| Compound | Method | Remark | Spin moment at the Rh site [Bohr magnetons] |
|---|---|---|---|
| B2 HoRh | LAK | 4f moments left out | 0.00 |